Calculations on cubic Mg4N2Te [Fd-3m, #227] with r2SCAN+rVV10 yield a formation energy of -0.84 eV atom⁻¹. With r2SCANh, we obtain for RbZr2N3 [I4/mmm] a computed smallest direct band-gap energy Eg,dir of 2.08 eV, a computed band gap with SOC of 2.04 eV, a volumetric mass density of 5.37 g/cc and an energy relative to the most stable decomposition products of -68 meV atom⁻¹. Calculations on a (010)-oriented triclinic NaSr7Ir4Ta4O24 surface [P1, #1] with DFT (r2SCAN) yield a surface energy γ of 1.39 J/m2. Calculations on orthorhombic In18Ga17Sn2P35 [Pmm2, #25] (without spin polarization) with r2SCANh yield a mean atomic volume of 23.1 Å3/atom. With DFT (r2SCAN), we obtain for Mn5Co6Si [Immm] a compression modulus of 215 GPa. With DFT (r2SCAN), we obtain for orthorhombic Ca6Au2Si9 [Fmmm, #69] a volumetric mass density of 3.94 g/cc, an energy relative to the most stable decomposition products of 32 meV atom⁻¹, a cohesive energy of 4.21 eV atom⁻¹ and a total DOS at the Fermi energy of 0.27 per eV per atom. Calculations on rhombohedral Fe6Ga2BC [R-3m, #166] with DFT (r2SCAN) yield a max. atomic moment of 2.38 Bohr magnetons, a magnetic polarization J of 0.00 T, an absolute DOS spin polarization at EF of 0.00 % and a FM stabilisation energy against the most favourable competing order of -126 meV per magnetic atom. Calculations on monoclinic Ba2Ca3Si2N6 [C2/m, #12] with DFT (r2SCAN) yield a formation energy of -1.22 eV atom⁻¹. Calculations on Ba2CoSbO6 [Amm2] with r2SCAN+U yield a volumetric mass density of 6.65 g/cc. With DD-r2SCANH, we obtain for farringtonite trimagnesium phosphate a computed bandgap energy of 9.76 eV. Calculations on hexagonal Co3Ir [P6_3/mmc, #194] with DFT (r2SCAN) yield a net magnetic moment μ of 1.62 μB per atom. Calculations on orthorhombic CaSiO3 (calcium metasilicate) [Cmcm, #63] (ion: H, by: interstitial, directions: 1) with r2SCAN (on a learned potential's structures, which DFT didn't relax again where its forces were small, with any size correction from that potential's own relaxations) (remark: here with no correction for the supercell's size) yield an interstitial H migration barrier along the lowest-energy path of 0.22 eV.